Computed values

Cr3 Fe1 Mo2 (R-3m); PBEsol+DMFT; largest lasting moment of a d shell in the paramagnet 0.525 μB; largest instantaneous moment of a d shell 1.947 μB; mass enhancement of the quasiparticles 1.325
Al1 Ir2 Ti1 (Fm-3m); PBEsol+DMFT; largest lasting moment of a d shell in the paramagnet 0.155 μB; largest instantaneous moment of a d shell 1.522 μB; mass enhancement of the quasiparticles 1.051
Hf3 Ir2 Ru4 Ti3 (P4/mmm); PBEsol+DMFT; largest lasting moment of a d shell in the paramagnet 0.105 μB; largest instantaneous moment of a d shell 1.566 μB; mass enhancement of the quasiparticles 1.111
B1 Fe1 Ni2 (Pnma), +1.5% biaxial strain in the (001) plane, other dimensions held; PBEsol+DMFT; largest lasting moment of a d shell in the paramagnet 1.907 μB; largest instantaneous moment of a d shell 2.384 μB
Fe4 Ni1 Pt3 (C2/m); PBEsol+DMFT; largest lasting moment of a d shell in the paramagnet 2.476 μB; largest instantaneous moment of a d shell 2.745 μB
Co2 Si2 Zr1 (I4/mmm), -2% uniaxial strain along [100]; PBEsol+DMFT; largest lasting moment of a d shell in the paramagnet 0.124 μB; largest instantaneous moment of a d shell 1.351 μB; mass enhancement of the quasiparticles 1.204
Co1 Ta2 (I4/mcm), +3% uniaxial strain along [110]; PBEsol+DMFT; largest lasting moment of a d shell in the paramagnet 0.085 μB; largest instantaneous moment of a d shell 1.439 μB; mass enhancement of the quasiparticles 1.083
Ag12 Cr2 Mo1 (I4/m); PBEsol+DMFT; largest lasting moment of a d shell in the paramagnet 4.501 μB; largest instantaneous moment of a d shell 4.560 μB
Mn3 O6 W1 (R-3), -1% uniaxial strain along [11-20]; PBEsol+DMFT (remark: not the ground state); largest lasting moment of a d shell in the paramagnet 4.825 μB; largest instantaneous moment of a d shell 4.843 μB
Bi1 Li1 Mn1 (P4/nmm), on the lattice of LiMnSb; PBEsol+DMFT; largest lasting moment of a d shell in the paramagnet 3.727 μB; largest instantaneous moment of a d shell 3.833 μB
Mn1 Sn2 Zr6 (P-62m), at 8 GPa; PBEsol+DMFT; largest lasting moment of a d shell in the paramagnet 0.345 μB; largest instantaneous moment of a d shell 1.996 μB; mass enhancement of the quasiparticles 1.072
Al4 Co5 (I4/mmm), -4.5% biaxial strain in the (001) plane; PBEsol+DMFT; largest lasting moment of a d shell in the paramagnet 0.393 μB; largest instantaneous moment of a d shell 1.416 μB; mass enhancement of the quasiparticles 1.692
Cu1 F6 Ni1 Rb2 (Fm-3m); PBEsol+DMFT; largest lasting moment of a d shell in the paramagnet 1.923 μB; largest instantaneous moment of a d shell 1.942 μB
C1 Cr4 P3 (C2); PBEsol+DMFT; largest lasting moment of a d shell in the paramagnet 0.362 μB; largest instantaneous moment of a d shell 1.961 μB; mass enhancement of the quasiparticles 1.328
Mn2CoInN (P4/mmm), +2% biaxial strain in the (001) plane, other dimensions held; PBEsol+DMFT; largest lasting moment of a d shell in the paramagnet 2.534 μB; largest instantaneous moment of a d shell 2.982 μB
Pd2 Ti5 (I4/mmm); PBEsol+DMFT; largest lasting moment of a d shell in the paramagnet 0.267 μB; largest instantaneous moment of a d shell 1.688 μB; mass enhancement of the quasiparticles 1.233